DFT-r2SCAN gives tetragonal IrTi in P4/mmm, No. 123 an Ir quadrupolar coupling constant C_Q (absolute value) of 161 MHz and a highest-frequency Ir NQR line of 80.3 MHz.
r2SCAN shifted to the HSE06 gap + SOC gives tetragonal BiYOSe2 in P4/nmm, No. 129 a lowest photon energy with direct absorption coefficient α_dir ≥ 10 μm⁻¹ of 1.17 eV.
DFT-r2SCAN predicts that double perovskite IrLuSr2O6 has an EFG V_zz (Ir) of -5.73 ×10²¹ V/m², an electric field gradient asymmetry η at the iridium nucleus of 0.47, an Ir quadrupolar coupling constant C_Q (absolute value) of 113 MHz and a highest-frequency Ir NQR line of 58.6 MHz.
DFT-r2SCAN predicts that orthorhombic GaAu2RhBa8 in Cmmm, No. 65 has an EFG V_zz (Au) of -5.03 ×10²¹ V/m², an electric field gradient asymmetry η at the gold nucleus of 0.67, an Au quadrupolar coupling constant C_Q (absolute value) of 66.5 MHz and a highest-frequency Au NQR line of 35.6 MHz.
r2SCAN+rVV10 predicts that the 197Au Mössbauer spectrum of BaAu2SnSb in I-4m2 has a Mössbauer quadrupole splitting of gold of -1.37 mm/s, an EFG V_zz (Au) of -12.8 ×10²¹ V/m² and an electric field gradient asymmetry η at the gold nucleus of 0.26.
DFT-r2SCAN predicts that tetragonal Sn2CuTa in P4/nmm, No. 129 has a stiffness matrix element C44 of 26.2 GPa.
DFT-r2SCAN gives tetragonal Hg2RbCs2F7 in I4/mmm, No. 139 an EFG V_zz (Hg) of -6.64 ×10²¹ V/m², an electric field gradient asymmetry η at the mercury nucleus of 0.00, a Hg quadrupolar coupling constant C_Q (absolute value) of 62.1 MHz and a highest-frequency Hg NQR line of 31.1 MHz.
r2SCAN+rVV10 gives monoclinic CrAgP2Se6 in C2, No. 5 a root-mean-square displacement of phosphorus atoms along a at 298 K of 0.090 angstrom, a root mean square displacement (RMSD) of P along the crystallographic b axis at 298 K of 0.090 angstrom, an rms thermal displacement of P atoms parallel to c at 298 K of 0.108 angstrom, a root-mean-square displacement of selenium atoms along a at 298 K of 0.105 angstrom, a root mean square displacement (RMSD) of Se along the crystallographic b axis at 298 K of 0.105 angstrom and an rms thermal displacement of Se atoms parallel to c at 298 K of 0.119 angstrom.
DFT-r2SCAN predicts that the 197Au Mössbauer parameters of tetragonal Au2Tb5Sb in I4/mcm, No. 140 has a Mössbauer quadrupole splitting of gold of -1.76 mm/s, an EFG V_zz (Au) of -15.0 ×10²¹ V/m² and an electric field gradient asymmetry η at the gold nucleus of 0.81.
r2SCAN+rVV10 predicts that RbCuIrBr6 in C2 has an EFG V_zz (Ir) of -3.77 ×10²¹ V/m², an electric field gradient asymmetry η at the iridium nucleus of 0.22, an Ir quadrupolar coupling constant C_Q (absolute value) of 74.3 MHz and a highest-frequency Ir NQR line of 37.5 MHz.
G₀W₀@HSE06 predicts that mohite (SnCu2S3) (on the HSE06 structure) has a theoretical bandgap energy of 1.0 eV.
DFT-r2SCAN predicts that orthorhombic Fe2ScC2 in Fddd, No. 70 has an average spin moment per Fe atom including induced moments of 0.27 Bohr magnetons.
DFT-r2SCAN predicts that the 193Ir Mössbauer parameters of orthorhombic Ir2RhW2B5 in Imm2, No. 44 has a Mössbauer quadrupole splitting of iridium of 2.04 mm/s, an EFG V_zz (Ir) of 12.8 ×10²¹ V/m² and an electric field gradient asymmetry η at the iridium nucleus of 0.46.
DFT-r2SCAN gives Y6BS5 in C2/m an energy of the lowest-lying plasmon of 12.92 eV.
r2SCAN + SOC gives ScV2Pd9 in P4/mmm a V orbital moment for magnetization along the c axis of 0.002 Bohr magnetons and a V orbital moment for magnetization along the a axis of 0.004 Bohr magnetons.
DFT-r2SCAN gives monoclinic Pt2MgSr8 in C2/m, No. 12 an EFG V_zz (Pt) of -5.29 ×10²¹ V/m² and an electric field gradient asymmetry η at the platinum nucleus of 0.09.
DFT-r2SCAN gives orthorhombic Ir3RuO8 in Immm, No. 71 an EFG V_zz (Ru) of 11.6 ×10²¹ V/m².
r2SCAN with HSE06 band edges predicts that Al on Ti's site in La2TiO5 in Pnma (in the growth that favours it most) has an E_form at the VBM (q = 0) of 1.68 eV.
DFT-r2SCAN predicts that tetragonal Au4PtMg2 in I4/mmm, No. 139 has an EFG V_zz (Pt) of -6.17 ×10²¹ V/m² and an electric field gradient asymmetry η at the platinum nucleus of 0.00.
r2SCAN+rVV10 gives CsAuAsS3 in C2/m an EFG V_zz (Au) of -53.9 ×10²¹ V/m² and an electric field gradient asymmetry η at the gold nucleus of 0.10.
r2SCAN + SOC predicts that orthorhombic IrNiMnNb in Pmmm, No. 47 has a Mn orbital moment for magnetization along the a axis of 0.039 Bohr magnetons and an Ir orbital moment for magnetization along the a axis of -0.001 Bohr magnetons.
DFT-r2SCAN predicts that amorphous Ni68W21Ti11 (at.%) (remark: a learned potential made the glass; the density missed its lab check) has a mean coordination by solid-angle shells of 12.212 and a mean bond length by solid-angle shells of 2.581 Å.
HSE06 + SOC predicts that free holes in tetradymite (Bi2Te2S) in R-3m, No. 166 has a thermoelectric power (TEP) at 600 K with doping of 1e+18 per cubic centimetre of -19 μV/K.
r2SCAN with HSE06 band edges gives Ge_i in chalcopyrite BeGeAs2 a zero-phonon line for hole capture in charge state +1 of 0.87 eV, a d_FC (hole capture, initial charge state +1) of 0.07 eV, a luminescence peak if a centre of charge +1 captures a hole radiatively of 0.80 eV and an emission FWHM at room temperature for hole capture in charge state +1 of 0.14 eV.